Simulation summary

orthorhombic HfTiSi4 (Amm2, #38) (-1.5% isotropic strain within the (010) plane) was studied in DFT-PBE, where its lattice constant a equals 3.564 Å, its unit-cell parameter b equals 3.652 Å, its lattice parameter c equals 13.91 Å, its ρ equals 6.214 g/cm^3, its avg. NN distance r_NN equals 2.527 Å and its distance from silicon to the closest atom in its first coordination shell equals 2.397 Å.

Within SevenNet-l3i5 (machine-learned potential), rhombohedral CePbAl2O6 (R32, #155) (-2.4% isotropic strain within the (0001) plane) is found to have an E_strained − E_unstrained of 16.36 meV per atom and a mean biaxial stress (tension positive) of -10.15 GPa.

cubic Ag3CdNiSe4 (P-43m, #215) (+1% strain along [001], no Poisson relaxation) was studied in DFT (LDA), where its density of states N(E) averaged over approximately E_F ± 0.2 eV equals 0.778 states/eV per atom, its spin polarisation near the Fermi level equals 0.24 % and its maximum spin magnetic moment on a single atom equals 0.595 μ_B.

tetragonal BaCrSb2 (I4/mmm, #139) was studied in DFT-PBE, where its magnetic moment per atom equals 0.00 μ_B/atom.

trigonal InBNSb (P3m1, #156) (-1.2% isotropic strain within the (0001) plane) was studied in DFT (LDA), where its density of states N(E) averaged over approximately E_F ± 0.2 eV equals 0.126 states/eV per atom, its E_strained − E_unstrained equals 4.135 meV per atom and its mean biaxial stress (tension positive) equals -3.115 GPa.

Within PET-OMAD-S (machine-learned potential), tetragonal SnSi2 (I4/mmm, #139) is found to have a total-energy difference E − E_P-3m1 of 142.9 meV per atom.

Within PET-OMat-S (machine-learned potential), BaCu2S2 (I4/mmm) is found to have a B_0 of 69 GPa.

hexagonal CaHgSb (P-62m, #189) was studied in DFT-PBEsol, where its density of states N(E) averaged over approximately E_F ± 0.2 eV equals 0.347 states/eV per atom.

trigonal ScLuO3 (P3m1, #156) was studied in DFT-PBEsol, where its m_h* (harmonic average over directions) equals 0.838 m0.

Nb6InSi (Pm-3) was studied in DFT-PBE, where its density of states N(E) averaged over approximately E_F ± 0.2 eV equals 1.271 states/eV per atom.

trigonal ScVBr6 (P-31m, #162) was studied in DFT (LDA), where its magnetic moment per atom equals 0.25 μ_B/atom.

Within DFT-r2SCAN, monoclinic YScIn2N4 (P2/m, #10) (remark: doubtful) is found to have a m_h* (harmonic average over directions) of 0.433 m0.